Simulation summary

1. MgPdTi in P4/nmm, no. 129, Pd_Ti⁰, 54-atom supercell, elemental reference states: SevenNet-l3i5 (machine-learned potential) (remark: doubtful: it relaxed to a cell whose proportions differ from the given one's by over 8%) ΔE_f -0.60 eV
2. NaBa3IrO6 in R-3c, neutral Ba vacancy, 44-atom cell, from the pure elements: hybrid DFT (HSE06) (remark: doubtful: it includes the strain energy of another functional's geometry) ΔE_f 5.64 eV
3. BiMg5Rh6 in C2/m, no. 12, Mg_Rh⁰ (8-fold site), 36-atom supercell, elemental reference states: DFT (PBEsol) ΔE_f 0.43 eV
4. In3Pd2Sc3 in P-62m, no. 189, In_Sc⁰, 24-atom supercell, elemental reference states: hybrid DFT (HSE06) (remark: doubtful: it includes the strain energy of another functional's geometry) ΔE_f 1.46 eV
5. GeO6SiSn in P312, no. 149, V_O⁰, 27-atom supercell, elemental reference states: DFT (PBEsol) ΔE_f 4.60 eV
6. MgMoO6Sc2 in R3, no. 146, V_Mo⁰, 40-atom supercell, elemental reference states: DFT (PBEsol) ΔE_f 0.75 eV
7. Hf2MoN3 in P-6m2, no. 187, N_i⁰, 48-atom supercell, elemental reference states: DFT (r2SCAN) (remark: doubtful) ΔE_f 1.92 eV
8. ordered Mg0.75Zn0.25O in C2/c, no. 15, V_O⁰ (next to 4 Mg and 2 Zn), 32-atom supercell, elemental reference states: r2SCAN+D4 (remark: doubtful: it includes the strain energy of another functional's geometry) ΔE_f 6.14 eV
9. ordered PtS0.5SeTe0.5 in Pm, no. 6, Se_i⁰, 24-atom supercell, elemental reference states: r2SCAN+D3(BJ) ΔE_f 2.21 eV
10. MgCd2Zn3Se6 in P3m1, neutral Mg-on-Cd antisite (site 1 of 2), 36-atom cell, from the pure elements: PET-OMat-S (machine-learned potential) ΔE_f -1.31 eV
11. AuPt9V2 in P4/mmm, no. 123, Vac_Pt⁰ (site 3 of 4), 24-atom supercell, elemental reference states: PET-OMat-S (machine-learned potential) ΔE_f 1.62 eV
12. AuCu7Sn8 in P-3m1, no. 164, V_Sn⁰ (site 2 of 4), 48-atom supercell, elemental reference states: MACE-MPA-0 (machine-learned potential) ΔE_f 1.43 eV